Computed values

| Compound | Case | Functional | Remark | Gibbs energy change at 25 °C on going from the structure at the foot of the ωB97M-V barrier to the one at its top [kJ/mol] |
|---|---|---|---|---|
| the aqueous cleavage of the Si-N bond of Si(OSiH3)(NH2)2-NHSiH3 (a cluster model of silicon oxynitride) by water (helped by H3PO4) | 3 further explicit waters, etchant at 1 mol/L, associative path | B3LYP-D4/C-PCM | this method missed its lab check; probably overstates the barrier, as another protonated group would leave first; ωB97M-V's Si-N barriers are far below those from measured etch rates | 69.3 |
| aqueous cleavage of the Si-F bond of Si(OSiH3)(OH)2-F (a cluster model of fluorinated SiO2) by OH⁻ | associative attack at 1 molar etchant, with 3 more water molecules included explicitly | B3LYP-D4/C-PCM | this method missed its lab check | 63.7 |
| aqueous cleavage of the Si-O bond of Si(OH)F2-OSiH3 (a cluster model of SiO2) by water (helped by NH4⁺) | associative attack at 1 molar etchant, with 3 more water molecules included explicitly | B3LYP-D4/C-PCM | this method missed its lab check | 52.8 |
| Si–Cl bond cleavage by F⁻ in Si(SiH3)3–Cl (a cluster model of halogen-etched silicon) in aqueous solution | associative attack at 1 molar etchant, with 6 more water molecules included explicitly | B3LYP-D4/C-PCM | this method missed its lab check; rough, as its top isn't a saddle | 40.7 |